DFT results

According to DFT (r2SCAN), a Zn atom (bonded to 3 O; to 4 O without the defect; 1.84 Å from the defect) at an O vacancy with one H 2.5 Å away (charge -1; as H on metal; the missing O was bonded to 1 In and 3 Zn; the metals nearest to the vacant site are In at 1.6 Å, Zn at 1.8 Å, Zn at 1.8 Å, Zn at 2.1 Å and In at 3.4 Å) in amorphous oxide of In and Zn in the atomic ratio 1:2 (remark: not checked against measurements; a learned potential made the glass; it may ionize in a larger cell; metals trap two of the electrons, and in HSE06 such forms are almost never as stable as charge +1; without the cell's charged background, about 0.2 eV higher per unit of positive charge; with the core hole its sign may differ) has an initial-state contribution to the Zn 1s binding energy shift from the average over Zn atoms in the defect-free film of 0.72 eV and an initial-state Zn 1s core-level binding energy shift relative to the same atom in the defect-free structure of 0.70 eV.
At the DFT (r2SCAN) level, a Zn atom (with a share of the trapped electrons; neighbours O at 1.99, 2.00 and 2.12 Å; nearest metal Ga at 2.43 Å; 2.71 Å from the defect) at interstitial H (charge -1; as a hydroxyl; nearest metals Zn at 2.4 Å, Zn at 2.6 Å, Zn at 2.7 Å, Zn at 2.7 Å and Zn at 2.7 Å) in amorphous oxide of Ga and Zn in the atomic ratio 1:5 (remark: not checked against measurements; a learned potential made the glass; metals trap two of the electrons, and in HSE06 such forms are almost never as stable as charge +1; includes a lasting rearrangement of the glass; without the cell's charged background, about 0.2 eV higher per unit of positive charge; with the core hole its sign may differ) shows an initial-state contribution to the Zn 1s binding energy shift from the average over Zn atoms in the defect-free film of 0.49 eV and an initial-state Zn 1s core-level binding energy shift relative to the same atom in the defect-free structure of 0.62 eV.